Computed values

We ran r²SCAN+rVV10 on the band of the bend of OH bonded to Si (mixed with the Si-O stretch of OH bonded to Si; motion of the slab's own bonds; the lower in wavenumber of 2 such; one mode per cell) at the reacting site before the step O-SiMe3* + Si2Cl6 → O-Si(SiCl3)Cl2* + SiMe3Cl (earlier: SiMe3(NMe2) binds at O-H and loses NMe2 as HNMe2; SiCl3 = trichlorosilyl) on α-cristobalite SiO2(101) with 4.9 single silanols per nm² (1.6 nm² cell) (remark: not checked against measurements) and found that its infrared band strength per cell for out-of-plane polarisation is 0.7 km/mol.